First-principles data

formula	space group	theory	result	experiment
CsPuO₂(CO₃)	P6₃/mmc, No. 194	r2SCAN	energy of formation -2.47 eV per atom	-
C₁₂N₂F₁₀	C2/c, No. 15	r2SCAN with spin–orbit coupling	valence spin splitting 0.00 meV; valence spin splitting coefficient α 0.00 eV Å; conduction spin splitting 0.00 meV; conduction spin splitting coefficient α 0.00 eV Å	-
Ca₂MgPd₅Ga₂	P4/mbm, No. 127	r2SCAN	nearest neighbours (Pd–Ga) 2.53 Å; nearest neighbours (Ca–Ga) 2.82 Å; nearest neighbours (Mg–Pd) 2.84 Å	-
FeV₂O₄	C2/c, No. 15	r2SCAN+U	net moment 0.00 μB per atom	FeV2O4 (spinel, Fd-3m): saturation moment per atom 0.279 μB
Pr₂TeS₂	P3̄m1, No. 164	r2SCAN+rVV10	mean Bader basin volume (Pr) 20.9 Å³; mean Bader basin volume (Te) 45.0 Å³; mean Bader basin volume (S) 30.2 Å³	-
CsNaMg2P2	P4mm	r2SCAN+rVV10	hole mass (in the ab plane) 0.65 m_e; hole mass (along c) 5.6 m_e	-
Zr₂Sb₂S₇	Imm2, No. 44	r2SCAN+rVV10 shifted to the HSE06 gap	refractive index at long wavelengths 2.93; electronic permittivity 8.59; refractive index at 589 nm 3.45; birefringence at long wavelengths 0.529; birefringence at 589 nm 0.934; onset of direct absorption at 1 per μm 1.69 eV	-
Ni₁₅AlSn₄	P4/mmm, No. 123	r2SCAN	mean Bader basin volume (Ni) 12.1 Å³; mean Bader basin volume (Al) 5.3 Å³; mean Bader basin volume (Sn) 14.7 Å³	-
Cr₂FeIr	Immm, No. 71	r2SCAN	interband ε2 (0.5 eV) 53; interband ε2 (0.75 eV) 53; interband ε2 (1 eV) 45; interband ε2 (1.25 eV) 40; interband ε2 (1.5 eV) 40; interband ε2 (2 eV) 31	-
VPd6Ag5	Cmmm	r2SCAN	net moment 0.00 μB per atom	-
RbCuMnSe2S	P21/m	r2SCAN	magnetisation 0.25 T; spin polarisation at Fermi level 78 %	-
CuVO₃	Cm, No. 8	r2SCAN	distance to the next valence band 0.30 eV	-
PaSiO4F	C2/m	r2SCAN	energy above hull 19 meV/atom; cohesive energy 6.85 eV/atom; density 5.74 g/cm³; formation energy with spin-orbit coupling -3.535 eV/atom	-
TiNbMnRh	P4mm, No. 99	r2SCAN	net moment 0.00 μB per atom	-
LiNpBr6	R-3	r2SCAN+rVV10 shifted to the HSE06 gap	refractive index at 589 nm (across c) 2.49; refractive index at 589 nm (along c) 2.59	-
CoPtSbO6	P42nm	r2SCAN+U	electron mass (in the ab plane) 15 m_e; electron mass (along c) 44 m_e	-
La₂NiCu₃Ge₄	P4̄m2, No. 115	r2SCAN	interband ε2 (0.5 eV) 61; interband ε2 (0.75 eV) 33; interband ε2 (1 eV) 24; interband ε2 (1.25 eV) 22; interband ε2 (1.5 eV) 17; interband ε2 (2 eV) 15	-
erbium stannate	Fd3̄m, No. 227	r2SCAN	electron density of states mass 0.35 m_e; effective density of conduction states at 300 K 5.2e+18 per cm³; distance to the next conduction band 1.78 eV; hole mass 1.8 m_e; hole density of states mass 4.5 m_e; effective density of valence states at 300 K 2.4e+20 per cm³	-
Al2(Se2O5)(SeO3)2	Pc	r2SCAN	bulk modulus 74 GPa	-
sodium sulfide	P6₃/mmc, No. 194	r2SCAN	shear modulus 11.1 GPa; Young's modulus 29.8 GPa; Poisson ratio 0.34; density 2.15 g/cm³; hydrostatic bulk modulus 28.3 GPa; universal anisotropy index 4.0	Na2S (Fm-3m): density 1.856 g/cm³ (293 K); Na2S (antifluorite, Fm-3m): bulk modulus 49.4 GPa
Bi₇Ta₃O₁₈	P1, No. 1	r2SCAN	mean Bader charge (Bi) 1.97 e; mean Bader charge (Ta) 3.03 e; mean Bader charge (O) -1.27 e	-
Zr₄Cu₂S	C2/m, No. 12	r2SCAN	mean Bader charge (Zr) 1.24 e; mean Bader charge (Cu) -1.58 e; mean Bader charge (S) -1.80 e	-
LaMgAgIn	F4̄3m, No. 216	r2SCAN	electrons per atom (filled shells, In 5s) 1.3; band centre from the Fermi level (filled shells, In 5s) -5.58 eV; electrons per atom (filled shells, In 5p) 2.6; band centre from the Fermi level (filled shells, In 5p) -1.87 eV	-
Pd₂SnTe	P6̄m2, No. 187	r2SCAN	elastic constant (C11) 144 GPa; elastic constant (C12) 102 GPa; elastic constant (C13) 79.7 GPa; elastic constant (C33) 155 GPa; elastic constant (C44) 44.4 GPa	-